DFT results

Crystal; Functional; Remark; Result
gas-phase reaction BMe2(NEtMe) → BMe2(NHMe) + C2H4; ωB97M-V//PBE0-D3(BJ); not checked against measurements; "reaction enthalpy at 298 K 73.4 kJ/mol; Gibbs energy of reaction at 298 K and 1 bar 25 kJ/mol; Gibbs energy of reaction at 500 K and 1 bar -8 kJ/mol; Gibbs energy of reaction at 700 K and 1 bar -42 kJ/mol"
gas-phase reaction Al(CH3CH(CH3)O)(N(CH3)2)2 → Al(CH3CH(CH2)O)(N(CH3)2) + HN(CH3)2; PBE0-D3(BJ); not checked against measurements; "reaction enthalpy at 298 K 168.8 kJ/mol; reaction entropy at 298 K and 1 bar 161 J/(mol K)"
metathesis reaction NiCl2 + Si2H6 → NiHCl + SiH3SiH2Cl in the gas phase; CCSD(T)//ωB97X-D3(BJ); "not checked against measurements; a large T1 diagnostic"; reaction enthalpy at 298 K 64.8 kJ/mol
gas-phase ligand exchange Ru(C2H5)Cp(CO)2 + SiH2Cl2 → RuHCp(CO)2 + SiHCl2CH2CH3; PBE0-D3(BJ)//ωB97X-D3(BJ); not checked against measurements; reaction enthalpy at 298 K -85.4 kJ/mol
gas-phase NH3 activation by RhH(CO)3 through oxidative addition to yield RhH2(NH2)(CO)3; PBE0-D3(BJ)//ωB97X-D3(BJ); the same calculation in ωB97M-V missed its lab check on transition metals' reaction enthalpies; reaction enthalpy at 298 K 96.7 kJ/mol
the gas-phase reaction BCl3 → BCl2 + Cl; RPBE//PBE0-D3(BJ); not checked against measurements; reaction enthalpy at 298 K 459.8 kJ/mol
gas-phase reaction WBr6 + NH3 → WBr5(NH2) + HBr; CCSD(T)//PBE0-D3(BJ); not checked against measurements; reaction enthalpy at 298 K -7.5 kJ/mol
gas-phase reaction CH3CH2C(O)CHCHCCH → CHCCHCHCO + C2H5; ωB97M(2)//PBE0-D3(BJ); -; reaction enthalpy at 298 K 325.0 kJ/mol
the gas-phase protolysis BCl3 + HN(CH3)2 → BCl2N(CH3)2 + HCl; CCSD(T)//ωB97X-D3(BJ); -; reaction enthalpy at 298 K -71.3 kJ/mol
gas-phase conversion of InCl3 to In(SiH3)Cl2 via silylation by SiH4 with release of HCl; PBE0-D3(BJ)//ωB97X-D3(BJ); not checked against measurements; reaction enthalpy at 298 K 45.0 kJ/mol
metathesis reaction InF3 + BH3 → InHF2 + BH2F in the gas phase; CCSD(T)//ωB97X-D3(BJ); not checked against measurements; reaction enthalpy at 298 K -129.1 kJ/mol
gas-phase protolysis MoOCl4 + HN(CH3)2 → MoO(N(CH3)2)Cl3 + HCl; PW6B95-D3(BJ)//ωB97X-D3(BJ); the same calculation in ωB97M-V missed its lab check on transition metals' reaction enthalpies; reaction enthalpy at 298 K -39.0 kJ/mol